{"compound": "SrCaRuCuZn6", "space_group": "Cm", "method": "DFT-r2SCAN", "average nearest-neighbor distance around Sr (CN = 22) [angstrom]": 3.644, "average nearest-neighbor distance around Ca (CN = 22) [angstrom]": 3.651}
{"compound": "ordered Ba₀.₅Sr₀.₅FeRhP₂", "space_group": "C222", "method": "DFT-r2SCAN", "average nearest-neighbor distance around Sr (CN = 22) [angstrom]": 3.608}